DFT results

amorphous In-Ga-Zn oxide (In:Ga:Zn = 2:1:1), O atom (bonded to 4 In; 3.13 Å from the defect) at an O vacancy (charge +2; the missing O was bonded to 1 In and 2 Ga; nearest metals Ga at 1.7 Å, Ga at 2.2 Å, In at 2.3 Å, Zn at 3.1 Å and In at 3.3 Å) by DFT (r2SCAN) (remark: not checked against measurements; a learned potential made the glass; includes a lasting rearrangement of the glass; without the cell's charged background, about 0.2 eV higher per unit of positive charge; with the core hole its sign may differ) -> initial-state O 1s binding-energy shift (relative to its element's mean in the defect-free film) -0.05 eV, initial-state O 1s binding-energy shift (relative to the same atom without the defect) 0.14 eV
amorphous phase of In-Ga-Zn-O with 1:2:1 cation stoichiometry, O atom (bonded to 1 In, 2 Ga and 1 Zn; 3.03 Å from the defect) at interstitial H (charge +1; as a hydroxyl; nearest metals Zn at 2.4 Å, Ga at 2.4 Å, In at 2.6 Å, In at 2.6 Å and In at 2.7 Å) by DFT (r2SCAN) (remark: not checked against measurements; a learned potential made the glass; without the cell's charged background, about 0.2 eV higher per unit of positive charge; with the core hole its sign may differ) -> initial-state O 1s binding-energy shift (relative to its element's mean in the defect-free film) 0.90 eV, initial-state O 1s binding-energy shift (relative to the same atom without the defect) 0.29 eV
amorphous phase of In-Ga-Zn-O with 1:4:1 cation stoichiometry, O atom (bonded to 1 In and 2 Ga; 2.87 Å from the defect) at interstitial H (charge +1; as a hydroxyl; nearest metals Ga at 2.4 Å, In at 2.8 Å, Ga at 2.8 Å, Ga at 3.0 Å and In at 3.1 Å) by DFT (r2SCAN) (remark: not checked against measurements; a learned potential made the glass; without the cell's charged background, about 0.2 eV higher per unit of positive charge; with the core hole its sign may differ) -> initial-state O 1s binding-energy shift (relative to its element's mean in the defect-free film) 0.62 eV, initial-state O 1s binding-energy shift (relative to the same atom without the defect) 0.09 eV
amorphous In-Zn-O with In:Zn = 1:5, O atom (bonded to 4 Zn; 2.59 Å from the defect) at an O vacancy holding two H (charge 0; as two H on metals; the missing O was bonded to 2 In and 2 Zn; nearest metals Zn at 2.1 Å, Zn at 2.1 Å, In at 2.2 Å, In at 2.8 Å and Zn at 3.2 Å) by DFT (r2SCAN) (remark: not checked against measurements; a learned potential made the glass; with the core hole its sign may differ) -> initial-state O 1s binding-energy shift (relative to its element's mean in the defect-free film) -0.03 eV, initial-state O 1s binding-energy shift (relative to the same atom without the defect) 0.30 eV
amorphous phase of In-Ga-Zn-O with 5:1:3 cation stoichiometry, O atom (bonded to 1 Ga and 3 Zn; 3.64 Å from the defect) at interstitial H (charge -1; as a hydroxyl; nearest metals Zn at 2.3 Å, In at 2.6 Å, Ga at 2.8 Å, In at 2.9 Å and Zn at 3.0 Å) by DFT (r2SCAN) (remark: not checked against measurements; a learned potential made the glass; it may ionize in a larger cell; metals trap two of the electrons, and in HSE06 such forms are almost never as stable as charge +1; without the cell's charged background, about 0.2 eV higher per unit of positive charge; with the core hole its sign may differ) -> initial-state O 1s binding-energy shift (relative to its element's mean in the defect-free film) 0.07 eV, initial-state O 1s binding-energy shift (relative to the same atom without the defect) 0.06 eV
amorphous phase of In-Ga-Zn-O with 3:2:1 cation stoichiometry, O atom (bonded to 1 In, 1 Ga and 1 Zn; 2.72 Å from the defect) at an O vacancy (charge 0; the missing O was bonded to 1 In, 2 Ga and 1 Zn; nearest metals In at 1.6 Å, Ga at 1.6 Å, Ga at 2.7 Å, Zn at 3.1 Å and Ga at 3.2 Å) by DFT (r2SCAN) (remark: not checked against measurements; a learned potential made the glass; the structure isn't a minimum in HSE06; with the core hole its sign may differ) -> initial-state O 1s binding-energy shift (relative to its element's mean in the defect-free film) -0.37 eV, initial-state O 1s binding-energy shift (relative to the same atom without the defect) 0.00 eV
amorphous phase of In-Ga-Zn-O with 2:3:1 cation stoichiometry, O atom (bonded to 1 In and 3 Ga; 3.94 Å from the defect) at interstitial H (charge -1; as a hydroxyl; nearest metals Ga at 2.3 Å, In at 2.7 Å, In at 2.8 Å, In at 3.1 Å and Ga at 3.2 Å) by DFT (r2SCAN) (remark: not checked against measurements; a learned potential made the glass; it may ionize in a larger cell; metals trap two of the electrons, and in HSE06 such forms are almost never as stable as charge +1; without the cell's charged background, about 0.2 eV higher per unit of positive charge; with the core hole its sign may differ) -> initial-state O 1s binding-energy shift (relative to its element's mean in the defect-free film) 0.44 eV, initial-state O 1s binding-energy shift (relative to the same atom without the defect) 0.14 eV
amorphous In-Ga-O with In:Ga = 2:1, O atom (bonded to 2 In and 2 Ga; 2.32 Å from the defect) at an O vacancy (charge +2; the missing O was bonded to 3 In; nearest metals In at 2.3 Å, In at 2.6 Å, Ga at 2.9 Å, In at 3.3 Å and Ga at 3.4 Å) by DFT (r2SCAN) (remark: not checked against measurements; a learned potential made the glass; without the cell's charged background, about 0.2 eV higher per unit of positive charge; with the core hole its sign may differ) -> initial-state O 1s binding-energy shift (relative to its element's mean in the defect-free film) 0.56 eV, initial-state O 1s binding-energy shift (relative to the same atom without the defect) 0.22 eV
amorphous phase of In-Ga-Zn-O with 3:1:1 cation stoichiometry, O atom (bonded to 2 In and 2 Zn; to 2 In and 1 Zn without the defect; 2.61 Å from the defect) at an O vacancy (charge 0; the missing O was bonded to 2 In and 2 Zn; nearest metals Zn at 1.5 Å, In at 1.9 Å, In at 2.3 Å, Zn at 2.3 Å and Zn at 3.5 Å) by DFT (r2SCAN) (remark: not checked against measurements; a learned potential made the glass; it may ionize in a larger cell; with the core hole its sign may differ) -> initial-state O 1s binding-energy shift (relative to its element's mean in the defect-free film) 0.09 eV, initial-state O 1s binding-energy shift (relative to the same atom without the defect) 0.27 eV
amorphous In-Zn-O with In:Zn = 2:1, O atom (bonded to 1 In and 2 Zn; 1.99 Å from the defect) at interstitial H (charge -1; as a hydroxyl; nearest metals Zn at 2.4 Å, Zn at 2.6 Å, In at 2.7 Å, In at 2.8 Å and In at 2.8 Å) by DFT (r2SCAN) (remark: not checked against measurements; a learned potential made the glass; it may ionize in a larger cell; metals trap two of the electrons, and in HSE06 such forms are almost never as stable as charge +1; without the cell's charged background, about 0.2 eV higher per unit of positive charge; with the core hole its sign may differ) -> initial-state O 1s binding-energy shift (relative to its element's mean in the defect-free film) -0.06 eV, initial-state O 1s binding-energy shift (relative to the same atom without the defect) 0.23 eV
amorphous In-Zn-O with In:Zn = 1:1, O atom (bonded to 3 In and 1 Zn; 2.93 Å from the defect) at an O vacancy (charge +2; the missing O was bonded to 2 In and 2 Zn; nearest metals Zn at 2.1 Å, In at 2.3 Å, Zn at 2.5 Å, In at 3.0 Å and In at 3.6 Å) by DFT (r2SCAN) (remark: not checked against measurements; a learned potential made the glass; includes a lasting rearrangement of the glass; without the cell's charged background, about 0.2 eV higher per unit of positive charge; with the core hole its sign may differ) -> initial-state O 1s binding-energy shift (relative to its element's mean in the defect-free film) 0.18 eV, initial-state O 1s binding-energy shift (relative to the same atom without the defect) -0.06 eV
amorphous phase of In-Ga-Zn-O with 1:3:6 cation stoichiometry, O atom (bonded to 2 Ga and 1 Zn; 3.78 Å from the defect) at an O vacancy (charge +2; the missing O was bonded to 1 In and 3 Zn; nearest metals Zn at 2.0 Å, Zn at 2.0 Å, In at 2.4 Å, Zn at 2.5 Å and Zn at 2.9 Å) by DFT (r2SCAN) (remark: not checked against measurements; a learned potential made the glass; without the cell's charged background, about 0.2 eV higher per unit of positive charge; with the core hole its sign may differ) -> initial-state O 1s binding-energy shift (relative to its element's mean in the defect-free film) -0.37 eV, initial-state O 1s binding-energy shift (relative to the same atom without the defect) -0.19 eV
amorphous Ga-Zn-O with Ga:Zn = 1:2, O atom (bonded to 2 Ga and 1 Zn; 3.69 Å from the defect) at an O vacancy holding one H (charge -1; as H on metal; the missing O was bonded to 4 Zn; nearest metals Zn at 1.8 Å, Zn at 1.8 Å, Zn at 2.0 Å, Zn at 2.2 Å and Ga at 3.1 Å) by DFT (r2SCAN) (remark: not checked against measurements; a learned potential made the glass; it may ionize in a larger cell; metals trap two of the electrons, and in HSE06 such forms are almost never as stable as charge +1; without the cell's charged background, about 0.2 eV higher per unit of positive charge; with the core hole its sign may differ) -> initial-state O 1s binding-energy shift (relative to its element's mean in the defect-free film) -0.04 eV, initial-state O 1s binding-energy shift (relative to the same atom without the defect) -0.10 eV
amorphous Ga-Zn oxide (Ga:Zn = 5:1), O atom (neighbours Ga at 1.80 Å (which has 4 O), Ga at 1.84 Å (3 O); 3.79 Å from the defect) at an O vacancy holding one H (charge -1; as H on metal; the missing O was bonded to 3 Ga; nearest metals Ga at 1.9 Å, Ga at 2.0 Å, Ga at 2.5 Å, Ga at 2.9 Å and Zn at 3.0 Å) by DFT (r2SCAN) (remark: not checked against measurements; a learned potential made the glass; metals trap two of the electrons; includes a lasting rearrangement of the glass; without the cell's charged background, about 0.2 eV higher per unit of positive charge; with the core hole its sign may differ) -> initial-state O 1s binding-energy shift (relative to its element's mean in the defect-free film) -1.39 eV, initial-state O 1s binding-energy shift (relative to the same atom without the defect) -0.90 eV
amorphous Ga2O3, O atom (bonded to 3 Ga; 3.89 Å from the defect) at interstitial H (charge +1; as a hydroxyl; nearest metals Ga at 2.4 Å, Ga at 2.5 Å, Ga at 2.8 Å, Ga at 3.0 Å and Ga at 3.1 Å) by DFT (r2SCAN) (remark: not checked against measurements; a learned potential made the glass; includes a lasting rearrangement of the glass; without the cell's charged background, about 0.2 eV higher per unit of positive charge; with the core hole its sign may differ) -> initial-state O 1s binding-energy shift (relative to its element's mean in the defect-free film) 0.12 eV, initial-state O 1s binding-energy shift (relative to the same atom without the defect) -0.02 eV
amorphous In-Zn-O with In:Zn = 5:1, O atom (bonded to 4 In; 3.50 Å from the defect) at an O vacancy holding two H (charge +2; as one H on metal and a hydroxyl; the missing O was bonded to 2 In and 1 Zn; nearest metals Zn at 1.8 Å, In at 2.2 Å, In at 2.5 Å, In at 3.4 Å and In at 3.4 Å) by DFT (r2SCAN) (remark: not checked against measurements; a learned potential made the glass; without the cell's charged background, about 0.2 eV higher per unit of positive charge; with the core hole its sign may differ) -> initial-state O 1s binding-energy shift (relative to its element's mean in the defect-free film) 0.37 eV, initial-state O 1s binding-energy shift (relative to the same atom without the defect) 0.07 eV
amorphous Ga-Zn-O with Ga:Zn = 1:5, O atom (bonded to 2 Ga and 1 Zn; 3.75 Å from the defect) at an O vacancy (charge +2; the missing O was bonded to 1 Ga and 3 Zn; nearest metals Ga at 2.0 Å, Zn at 2.1 Å, Zn at 2.6 Å, Zn at 2.7 Å and Ga at 3.2 Å) by DFT (r2SCAN) (remark: not checked against measurements; a learned potential made the glass; without the cell's charged background, about 0.2 eV higher per unit of positive charge; with the core hole its sign may differ) -> initial-state O 1s binding-energy shift (relative to its element's mean in the defect-free film) 0.18 eV, initial-state O 1s binding-energy shift (relative to the same atom without the defect) 0.08 eV
amorphous Ga-Zn-O with Ga:Zn = 2:1, O atom (bonded to 2 Ga and 1 Zn; 3.78 Å from the defect) at interstitial H (charge -1; as a hydroxyl; nearest metals Ga at 2.5 Å, Zn at 2.5 Å, Ga at 2.5 Å, Ga at 2.7 Å and Ga at 2.8 Å) by DFT (r2SCAN) (remark: not checked against measurements; a learned potential made the glass; metals trap two of the electrons; without the cell's charged background, about 0.2 eV higher per unit of positive charge; with the core hole its sign may differ) -> initial-state O 1s binding-energy shift (relative to its element's mean in the defect-free film) -0.11 eV, initial-state O 1s binding-energy shift (relative to the same atom without the defect) -0.23 eV
amorphous InGaZnO4 (cooled at 3 K/ps), O atom (bonded to 1 In, 1 Ga and 1 Zn; 3.30 Å from the defect) at an O vacancy with one H 2.1 Å away (charge -1; as H on metal; the missing O was bonded to 2 In, 1 Ga and 1 Zn; the metals nearest to the vacant site are In at 1.3 Å, In at 2.1 Å, Ga at 2.3 Å, Zn at 2.7 Å and Ga at 3.4 Å) by DFT (r2SCAN) (remark: not checked against measurements; a learned potential made the glass; metals trap two of the electrons, and in HSE06 such forms are almost never as stable as charge +1; without the cell's charged background, about 0.2 eV higher per unit of positive charge; with the core hole its sign may differ) -> initial-state O 1s binding-energy shift (relative to its element's mean in the defect-free film) -0.10 eV, initial-state O 1s binding-energy shift (relative to the same atom without the defect) -0.15 eV
amorphous In-Ga-O with In:Ga = 1:5, O atom (of a hydroxyl; neighbours Ga at 1.97 Å (which has 5 O), Ga at 2.10 Å (5 O), Ga at 2.23 Å (5 O); H at 0.964 Å; 0.96 Å from the defect) at interstitial H (charge -1; as a hydroxyl; nearest metals Ga at 2.6 Å, Ga at 2.6 Å, Ga at 2.7 Å, Ga at 2.8 Å and Ga at 3.0 Å) by DFT (r2SCAN) (remark: not checked against measurements; a learned potential made the glass; metals trap two of the electrons, and in HSE06 such forms are almost never as stable as charge +1; includes a lasting rearrangement of the glass; without the cell's charged background, about 0.2 eV higher per unit of positive charge; with the core hole its sign may differ) -> initial-state O 1s binding-energy shift (relative to its element's mean in the defect-free film) 0.91 eV, initial-state O 1s binding-energy shift (relative to the same atom without the defect) 1.57 eV
amorphous phase of In-Ga-Zn-O with 1:1:2 cation stoichiometry, O atom (bonded to 1 Ga and 2 Zn; 3.21 Å from the defect) at an O vacancy holding one H (charge +1; as H on metal; the missing O was bonded to 2 Ga and 1 Zn; nearest metals Ga at 1.8 Å, Zn at 2.2 Å, Ga at 2.9 Å, Zn at 3.1 Å and Zn at 3.2 Å) by DFT (r2SCAN) (remark: not checked against measurements; a learned potential made the glass; includes a lasting rearrangement of the glass; without the cell's charged background, about 0.2 eV higher per unit of positive charge; with the core hole its sign may differ) -> initial-state O 1s binding-energy shift (relative to its element's mean in the defect-free film) -0.16 eV, initial-state O 1s binding-energy shift (relative to the same atom without the defect) 0.12 eV
amorphous In-Ga-O with In:Ga = 1:2, O atom (bonded to 2 In and 2 Ga; 3.54 Å from the defect) at interstitial H (charge -1; as a hydroxyl; nearest metals Ga at 2.3 Å, Ga at 2.5 Å, In at 2.5 Å, Ga at 2.9 Å and In at 3.0 Å) by DFT (r2SCAN) (remark: not checked against measurements; a learned potential made the glass; metals trap two of the electrons, and in HSE06 such forms are almost never as stable as charge +1; includes a lasting rearrangement of the glass; without the cell's charged background, about 0.2 eV higher per unit of positive charge; with the core hole its sign may differ) -> initial-state O 1s binding-energy shift (relative to its element's mean in the defect-free film) 0.13 eV, initial-state O 1s binding-energy shift (relative to the same atom without the defect) 0.17 eV
amorphous phase of In-Ga-Zn-O with 10:1:1 cation stoichiometry, O atom (bonded to 3 In; 2.61 Å from the defect) at an O vacancy with one H 2.5 Å away (charge -1; as H on metal; the missing O was bonded to 3 In and 1 Ga; the metals nearest to the vacant site are Ga at 1.6 Å, In at 2.1 Å, In at 2.2 Å, In at 2.4 Å and In at 3.6 Å) by DFT (r2SCAN) (remark: not checked against measurements; a learned potential made the glass; the structure isn't a minimum in HSE06; metals trap two of the electrons, and in HSE06 such forms are almost never as stable as charge +1; without the cell's charged background, about 0.2 eV higher per unit of positive charge; with the core hole its sign may differ) -> initial-state O 1s binding-energy shift (relative to its element's mean in the defect-free film) -0.24 eV, initial-state O 1s binding-energy shift (relative to the same atom without the defect) -0.07 eV
amorphous In-Zn oxide (In:Zn = 1:3), O atom (bonded to 1 In and 3 Zn; 2.90 Å from the defect) at an O vacancy holding one H (charge +1; as H on metal; the missing O was bonded to 1 In and 3 Zn; nearest metals Zn at 2.0 Å, Zn at 2.1 Å, In at 2.4 Å, Zn at 2.8 Å and Zn at 3.4 Å) by DFT (r2SCAN) (remark: not checked against measurements; a learned potential made the glass; without the cell's charged background, about 0.2 eV higher per unit of positive charge; with the core hole its sign may differ) -> initial-state O 1s binding-energy shift (relative to its element's mean in the defect-free film) -0.06 eV, initial-state O 1s binding-energy shift (relative to the same atom without the defect) -0.06 eV